r²SCAN+rVV10 predicts that ZrCl4 adsorbed on a full inhibitor layer of aniline (bound by aniline + OH* → C6H6N* + H2O; 4.2 per nm²), less one molecule per cell, on amorphous HfO2 film surface with an areal OH density of 6.7/nm² (1.19 nm² cell) (remark: one patch of a glass that a learned potential made) has a closest approach of the molecule's Cl to any surface Hf atom of 3.13 angstrom, a closest approach of the molecule's Zr to any surface O atom of 2.13 angstrom, a vertical distance of the precursor's Zr above the undisturbed layer's highest heavy atom of -3.8 angstrom and a net Bader charge of the adsorbed molecule of -0.14 e.